Simulation summary

1. bare Ir(111), ordered monolayer of the sulfonic acid C8H18O3S (R-SO3H → RSO3* + ½ H2, R = octyl), 3.93 molecules per nm², 1 per cell: rev-vdW-DF2 (remark: not checked against measurements) work function of the uncoated surface 5.78 eV